DFT results

With DFT-PBEsol, we obtain for Ag substituting for Pd (site 1 of 2) in TiAl3-type VPd₃ (1 in 24) (remark: doubtful) a lattice constant a of 3.825 Å, a lattice constant c of 7.714 Å, a mean distance from the doped site to its 12 nearest neighbours of 2.733 Å and a change in volume per atom of 0.647 %.
Calculations on Zr substituting for Nb (site 6 of 6) in Nb₁₄PtSn (space group Cmmm, #65) (7.14% Zr) with r2SCAN-L yield a density of states within about 0.4 eV of the Fermi level of 1.076 states/eV per atom.
Calculations on a LaPtAl(001) slab (space group Pnma, #62) (7.8 Å film) with DFT-PBEsol yield a work function of 2.76 eV.
With DFT-r2SCAN, we obtain for In₂GaAlS₆ (space group C2/c, #15) a theoretical smallest direct gap of 1.743 eV.
With DFT-r2SCAN, we obtain for a neutral Cs vacancy in Cs2K2HgAs2 (space group R-3m) (28-atom cell) a theoretical widest gap near the Fermi level of 1.011 eV and a theoretical gap between filled and empty levels of 0.000 eV.
Calculations on a Zr₂Ta₃Ir(10-10) slab (space group P6₃/mmc, #194) (14.3 Å film) with DFT-HSE06 yield a theoretical band gap of 0.00 eV.
With DFT-HSE06, we obtain for Ir substituting for W in tungsten monoboride (WB) (space group C2/c, #15) (1 in 14) a substitution energy of 1.29 eV.
Calculations on strontium lutetium oxide (SrLu₂O₄) (space group Cmcm, #63) with DFT-HSE06 yield a theoretical widest gap near the Fermi level of 4.725 eV and a theoretical gap between filled and empty levels of 4.725 eV.
With DFT-r2SCAN, we obtain for a CoNiCu₂(11-20) slab (space group P-6m2, #187) (3.7 Å film) a density of states within about 0.2 eV of the Fermi level of 0.613 states/eV per atom, a spin polarisation near the Fermi level of -50.91 % and a largest spin moment on one atom of 2.117 μB.
With r2SCAN+SOC, we obtain for a neutral C monovacancy (next to 3 V and 3 Zr) in ZrV₃C₄ (space group R-3m, #166) (32-atom cell) a density of states within about 0.4 eV of the Fermi level of 0.486 states/eV per atom.
Calculations on Re substituting for Ga in zinc gallate spinel (6.25% Re) with DFT-PBEsol (remark: doubtful: the moment doesn't fit the electron count, so bands are partly filled on this k-mesh) yield a net spin moment of the cell of 2.518 μB and a largest spin moment on one atom of 1.447 μB.
With DFT-HSE06, we obtain for a neutral Cu monovacancy (site 3 of 3) in Ca₂Cu₄GaSi₃ (space group P-4m2, #115) (30-atom cell, from the pure elements) (remark: doubtful: it includes the strain energy of another functional's geometry) a defect formation energy of 0.86 eV.
Calculations on HgZnCdSSe₂ (space group P1, #1) with Stillinger-Weber (force field) yield a volume of 25.1 Å³/atom.
Calculations on an YFeGe₂(11-20) slab (space group R-3m, #166) (8.0 Å film) with DFT-PBEsol (remark: not the ground state; doubtful) yield a surface energy of 1.44 J/m2.
Calculations on a B₄PAs₂Sb(010) slab (space group Cm, #8) (8.5 Å film) with PBEsol+D3(BJ) yield an ionization energy of 5.25 eV.
Calculations on a neutral Pd vacancy (12-fold site) in CaYPd8B2 (space group P-31m) (36-atom cell) with DFT-r2SCAN yield a density of states within about 0.4 eV of the Fermi level of 0.290 states/eV per atom.
With DFT (LDA), we obtain for a neutral Se monovacancy in a sheet of ordered GaTe₀.₅Se₀.₅ (32-atom cell, from the pure elements) (remark: doubtful: it includes the strain energy of another functional's geometry) a defect formation energy of 2.82 eV.
With DFT-HSE06, we obtain for Si substituting for Ga (5-fold site) in KGa₃ (space group F222, #22) (1 in 18) a theoretical widest gap near the Fermi level of 0.300 eV and a theoretical gap between filled and empty levels of 0.000 eV.
Calculations on the (110) surface of TaRu3Al2 (space group P4/mmm) (8.7 Å film) with rVV10 yield a work function of 4.89 eV.
With DFT-PBEsol, we obtain for a neutral Ni antisite on the Co site in CoNi₄Cu₃ (space group P2/m, #10) (32-atom cell) a density of states within about 0.4 eV of the Fermi level of 1.264 states/eV per atom, a spin polarisation near the Fermi level of -44.78 %, a net spin moment of the cell of 11.6 μB and a largest spin moment on one atom of 1.754 μB.
With DFT-PBEsol, we obtain for CsKO (space group C2/m, #12) a lowest optical phonon at the zone centre (negative if imaginary) of 47.27 cm⁻¹.
Calculations on a neutral interstitial C atom in Hf₄SiN₃ (space group P6₃/mmc, #194) (48-atom cell) with DFT-HSE06 yield a density of states within about 0.4 eV of the Fermi level of 0.256 states/eV per atom.
With DFT-r2SCAN, we obtain for CuAuB₂S₄ (space group P1, #1) an energy of formation of -0.28 eV/atom.
With DFT-HSE06, we obtain for LaCrO3 (space group R-3c) (remark: not the ground state) a net moment of 0.60 μB/atom.